DFT results

crystal, space group, case, theory, remark, result, experiment
Hf5Ge3, No. 193, -, r2SCAN-L, -, DOS near EF (about ±0.4 eV) 0.496 states/eV per atom, -
Mg3Pd2AuGa3, No. 189, -, WC, doubtful, DOS near EF (about ±0.4 eV) 0.310 states/eV per atom, -
Ta2NbSe3, R32, -, MS-PBEl, -, DOS near EF (about ±0.4 eV) 0.688 states/eV per atom, -
Ta5Pd, No. 123, "neutral He_{i}, 24-atom cell, from the pure elements", r2SCAN meta-GGA, -, formation energy E_f 3.3 eV, -
Au3Cu, Pmmn, "Hg substituting for Au (site 2 of 2), 1 in 24", GGA-PBEsol, -, ΔE_sub 0.1 eV, -
TaNi2Al5, No. 139, -, PET-OMat-S (machine-learned potential), -, lowest optical phonon frequency at Γ (imaginary shown as negative) 124.8 cm^-1, -
Mg2TaPt3, No. 123, -, r2SCAN meta-GGA, -, unit cell dimension a 2.895 Å; c 11.24 Å; density 14.35 g/cm3; average nearest-neighbour interatomic distance 2.762 Å; shortest interatomic distance d_min 2.724 Å, -
Ga3AlN4, Fmm2, "In substituting for Al, 1 in 4", HSE06 hybrid DFT, -, calculated largest spacing between adjacent energy levels near the Fermi level 3.157 eV; calculated occupied-unoccupied gap 3.157 eV, "Al0.25Ga0.75N (alloy, amorphous): optical gap 4.1 eV (film, from transmission cutoff near 300 nm, UV-visible transmission)"
chalcopyrite CuGaTe2, -, "In_{Cu}, 1 in 8", r2SCAN+SOC, doubtful: it includes the strain energy of another functional's geometry, ΔE_sub 1.6 eV, -
SrMg2Sn4, P-1, "neutral Mg vacancy, 28-atom cell, from the pure elements", r2SCAN meta-GGA, -, formation energy E_f 0.5 eV, -
Zr3Se, No. 82, "(110) face, 7.8 Å film", r2SCAN+D3(BJ), -, DOS near EF (about ±0.2 eV) 0.937 states/eV per atom, -
FeGe2, I4/mcm, "Hf substituting for Fe, 1 in 8", WC, doubtful, total spin moment per cell 8.204 μ_B, -
Ba2RuAlO6, R-3m, "neutral Ru-on-Al antisite (site 2 of 2), 40-atom cell", r2SCAN meta-GGA, not the ground state, average outward displacement of the defect's nearest neighbors 0.095 Å; greatest distance moved by any host atom 0.104 Å, -
WFeIr2, No. 139, "(100) face, 3.8 Å film", LDA+SOC, -, E_vac − EF 5.3 eV, -
Ba2Mg3In4Al, No. 21, "Sn_{Mg} (4-fold site), 1 in 9", r2SCAN+rVV10, -, DOS near EF (about ±0.4 eV) 0.390 states/eV per atom, -
WRu2Si, P4/mmm, "(110) surface, 4.0 Å film", GGA-PBEsol, -, surface energy γ 2.9 J m-2, -
hexagonal Sb2Te, P-3m1, "Lu substituting for Sb (site 1 of 3), 1 in 24", HSE06+D3(BJ), -, DOS near EF (about ±0.4 eV) 0.174 states/eV per atom, -
HfPd2Si2, No. 139, "neutral Si_{Pd}, 25-atom cell, from the pure elements", MS1, doubtful: it includes the strain energy of another functional's geometry, formation energy E_f 2.1 eV, -
Ag8Sn, No. 139, -, SCAN, doubtful, DOS near EF (about ±0.4 eV) 0.251 states/eV per atom, -
Ir3InAl2, P4/mmm, "neutral N interstitial, 24-atom cell, from the pure elements", r2SCAN+SOC, -, formation energy E_f 2.9 eV, -
CdSnS2, No. 123, "neutral H_{i}, 32-atom cell", rev-vdW-DF2, -, DOS near EF (about ±0.4 eV) 0.137 states/eV per atom, -
ordered Si0.75Ge0.25O2, No. 18, -, HSE06 hybrid DFT, -, energy relative to the composition-weighted average of SiO2 and GeO2 in their P212121 forms 7.279 meV/atom, -
Cu3VS2Se2, No. 35, -, r2SCAN meta-GGA, -, average volume per atom 21 Å³ per atom, -
Mg8In3, No. 12, "(110) face, 8.1 Å film", GGA-PBEsol, -, surface energy γ 0.8 J m-2, -
Sc3SiSe2, No. 71, "(001) face, 11.5 Å film", MS-PBEl, -, E_vac − EF 2.8 eV, -
Cs5F4Cl, No. 12, -, GGA-PBEsol, doubtful, hole effective mass mh* harmonically averaged over directions 4.900 m_0, -
Pd5Sn2, No. 15, "In_{Sn}, 1 in 8", r2SCAN meta-GGA, -, unit cell dimension a 8.691 Å; b-axis length 12.48 Å; c 5.688 Å; average distance from the impurity site to the 10 nearest atoms 2.791 Å; change in cell volume per atom -0.389 %, -
Zr3Cu4Ge2, P31m, -, AM05, -, DOS near EF (about ±0.4 eV) 0.394 states/eV per atom, -
KNaGdTaO5, No. 129, -, HISS, -, magnetization M 0.8 Bohr magnetons per atom, -
Ca3Ga4Si2, No. 12, -, HSE06 hybrid DFT, -, calculated bandgap 0.0 eV, -
CaRhGe2, No. 12, "Ru_{Rh}, 1 in 8", GGA-PBEsol, -, ΔE_sub 1.0 eV, -
In3GaSe4Te4, No. 1, -, mBEEF, -, calculated bandgap 1.0 eV, -